First-principles data

Crystal & Case & Theory & Normalized kinetic energy distribution (KED) weight in the mode for a neighboring N atom 2.03 Å away from the defect's Li & Proportion of the vibrational mode's kinetic energy carried by an N neighbour 2.01 Å away from the Li of the defect (greater share of 2 such neighbours) & Mode kinetic energy fraction on N at 2.01 Å from the defect Li atom (lower value of 2 such neighbors) & KE(defect Li)/KE(mode) \\
\hline
wurtzite GaN & Li–Mn complex (Li(Ga)–Mn(Ga)), charge -2, Cs symmetry, local vibrational mode: the 4th highest of 8, mostly of atoms other than the defect's Li, in a phonon gap & r2SCAN meta-GGA & 0.39 & 0.16 & 0.13 & 0.07 \\